{"formula": "(111) IrSn2 surface", "sg": "Fm-3m", "xc": "r²SCAN", "E_surf [J/m²]": 0.8}
{"formula": "Co2MnSn", "sg": "F-43m", "case": "(331) surface", "xc": "r²SCAN", "E_surf [J/m²]": 1.2}
{"formula": "(201) Hf5Co surface", "sg": "Cmcm", "case": "non-spin-polarized", "xc": "r²SCAN", "E_surf [J/m²]": 2.0}
{"formula": "(100) Zn2Sn2SbP3 surface", "sg": "C2", "xc": "r²SCAN", "E_surf [J/m²]": 0.7}
{"formula": "(115) Pd15Cu4Cd surface", "sg": "P4/mmm", "xc": "r²SCAN", "E_surf [J/m²]": 1.5}
{"formula": "(110) wurtzite-stannite Cu2CdSiS4 surface", "xc": "r2SCAN+rVV10", "E_surf [J/m²]": 0.5}
{"formula": "(01-12) Sc5Hf3N8 surface", "sg": "R-3m", "xc": "r²SCAN", "E_surf [J/m²]": 1.6}
{"formula": "(001) V2MnSi6 surface", "sg": "C222", "xc": "r²SCAN", "E_surf [J/m²]": 1.8}
{"formula": "(100) Ho4AsS3 surface", "sg": "Pm-3m", "xc": "r²SCAN", "E_surf [J/m²]": 0.7}
{"formula": "(110) chalcopyrite AuInTe2 surface", "xc": "r2SCAN+rVV10", "E_surf [J/m²]": 0.3}
{"formula": "(010) P4Se5 surface", "sg": "Pna2_1", "xc": "r2SCAN+D4", "remark": "perhaps lowered by a distortion", "E_surf [J/m²]": 0.1}
{"formula": "(110) Cs2Pb2O3 surface", "sg": "I2_13", "xc": "r2SCAN+rVV10", "remark": "may be polar", "E_surf [J/m²]": 0.5}